First-principles data

We ran r²SCAN+rVV10 on monoclinic NbTi$_{2}$TeSe$_{5}$ (space group Cm, monoclinic) and found that its density of states within about 0.4 eV of the Fermi level is 0.474 states/eV per atom and its energy of mixing from NbTi2Te6 and NbTi2Se6 in the C2/m structure is 3.992 meV/atom.

When hexagonal Ta$_{2}$Ni$_{3}$Zn (space group P6$_{3}$/mmc, hexagonal) is calculated with AM05 (remark: doubtful: it includes the strain energy of another functional's geometry), the energy of formation is -0.24 eV per atom.

We ran HSE06 on orthorhombic Ga$_{3}$PAs$_{2}$ (010) (space group Cmc2$_{1}$, orthorhombic) (10.2 Å slab) and found that its mean distance to the nearest neighbour is 2.385 Å, its distance between the film's outermost nuclei is 8.486 Å and its shortest distance between two atoms is 2.354 Å.

When SrMoF6 (space group Fm-3m) is calculated with PBEsol (remark: doubtful: the average over energy may be far from the value at the Fermi level itself, and can even change the other way), the density of states within about 0.4 eV of the Fermi level is 0.516 states/eV per atom.

We ran BEEF-vdW on monoclinic Ca$_{2}$WO$_{5}$ (001) (space group C2, monoclinic) (21.5 Å slab) (remark: doubtful: it includes the strain energy of another functional's geometry) and found that its surface energy is 0.68 J/m².

When a zinc-on-aluminum substitution (Zn$_\text{Al}$) in orthorhombic Sc$_{2}$InAlN$_{4}$ (space group Cmmm, orthorhombic) (substituted fraction x = 1/6) is calculated with r2SCAN, the lattice constant a is 6.294 Å, the lattice constant b is 8.941 Å, the lattice constant c is 3.136 Å, the mean distance from the doped site to its 6 nearest neighbours is 2.239 Å and the change in volume per atom is 0.805 %.

When cubic ZrNiCu$_{4}$ (space group F-43m, cubic) is calculated with HSE06, the energy of formation is -0.12 eV per atom.

When cubic Rb$_{3}$CrH$_{6}$ (110) (space group Fm-3m, cubic) (9.3 Å slab) is calculated with r2SCAN, the surface energy is 0.39 J/m².

We ran r2SCAN on a silicon-on-gallium substitution (Si$_\text{Ga}$) (site 1 of 3) in orthorhombic Sc$_{4}$Ga$_{3}$Ge (space group Pmm2, orthorhombic) (substituted fraction x = 1/12) and found that its lattice constant a is 3.820 Å, its lattice constant b is 4.052 Å, its lattice constant c is 10.12 Å, its mean distance from the doped site to its 9 nearest neighbours is 2.783 Å and its change in volume per atom is -0.551 %.

When triclinic K$_{2}$MnHgCl$_{6}$ (space group P-1, triclinic) is calculated with PBEsol (remark: not the ground state), the shear modulus (Hill average) is 6.04 GPa, the Young's modulus (Hill average) is 17.06 GPa, the largest spin moment on one atom is 4.330 μB, the Poisson's ratio (Hill average) is 0.413, the longitudinal speed of sound in a polycrystal is 3.378 km/s and the transverse speed of sound in a polycrystal is 1.301 km/s.

We ran r2SCAN on Y3N2 (space group R-3m) and found that its lattice constant a is 3.488 Å, its lattice constant c is 26.37 Å, its density is 5.286 g/cm³, its mean distance to the nearest neighbour is 2.398 Å and its shortest distance between two atoms is 2.376 Å.

When an oxygen-on-nitrogen substitution (O$_\text{N}$) in rhombohedral Ba$_{4}$N$_{2}$F (space group R-3m, rhombohedral) (substituted fraction x = 1/8) is calculated with PBEsol, the substitution energy is -3.56 eV.

We ran LDA on cubic Hf$_{3}$ZrCo$_{4}$Ni$_{4}$Zn$_{4}$ (space group P-43m, cubic) and found that its density of states within about 0.4 eV of the Fermi level is 0.717 states/eV per atom.

We ran r2SCAN on a copper-on-platinum substitution (Cu$_\text{Pt}$) (site 3 of 3) in orthorhombic La$_{2}$Pt$_{4}$Al$_{3}$Si (space group C222, orthorhombic) (substituted fraction x = 1/12) and found that its density of states within about 0.4 eV of the Fermi level is 0.520 states/eV per atom.

When tetragonal Zr$_{2}$Ni$_{2}$GeSb (space group I-42d, tetragonal) is calculated with SevenNet-l3i5 (machine-learned potential), the bulk modulus is 137 GPa.

When neutral boron in an interstitial position (B$_\text{i}$) in rhombohedral Zr$_{2}$InC (space group R-3m, rhombohedral) (supercell of 52 atoms) is calculated with r²SCAN+SOC, the density of states within about 0.4 eV of the Fermi level is 0.311 states/eV per atom.

When rhombohedral Sr$_{8}$SnPbO$_{12}$ (space group R-3, rhombohedral) is calculated with LDA, the energy of mixing from Sr4SnO6 and Sr4PbO6 in the R-3c structure is 0.503 meV/atom.

We ran HSEsol on trigonal B$_{3}$N$_{2}$As (space group P3m1, trigonal) and found that its density of states within about 0.4 eV of the Fermi level is 0.059 states/eV per atom.

We ran r2SCAN on the (10-10) surface of V2W (space group P-3m1) (3.7 Å film) and found that its density of states within about 0.2 eV of the Fermi level is 1.188 states/eV per atom.

When a neutral tin-on-mercury antisite (Sn$_\text{Hg}$) in orthorhombic EuHgSnS$_{4}$ (space group Ama2, orthorhombic) (28-atom cell, μ$_{i}$ = μ$_{i}$(pure element)) is calculated with HSE06 (remark: doubtful: it includes the strain energy of another functional's geometry), the defect formation energy is 0.26 eV.

We ran LDA on tetragonal Ba$_{4}$SbTe$_{2}$Br (space group I4/mmm, tetragonal) and found that its hole mass (harmonic mean over directions) is 0.358 m_e.

When the neutral strontium vacancy (V$_\text{Sr}$) in rhombohedral SrPdZnGa (space group R3m, rhombohedral) (supercell of 32 atoms) is calculated with HSE06, the density of states within about 0.4 eV of the Fermi level is 0.392 states/eV per atom.

When NiPt2AgCu4 (space group Pmm2) is calculated with SevenNet-l3i5 (machine-learned potential), the volume is 13.5 Å³ per atom.

When a 2D sheet of monoclinic W$_{2}$Mo$_{3}$S$_{4}$Se$_{6}$ (space group Cm, monoclinic) (2-layer slab) is calculated with HSE12s (remark: doubtful), the electron affinity is 3.97 eV.